{"formula": "schafarzikite (FeSb2O4)", "xc": "PBE+D3", "remark": "D3 may have made this false; in its own antiferromagnetic order", "net moment [μB per atom]": 0.0}
{"formula": "Y2Fe14B", "sg": "P42/mnm", "xc": "DFT-PBEsol", "net moment [μB per atom]": 1.5, "experiment": "saturation moment per atom 1.85 μB (tetragonal, 4.2 K)"}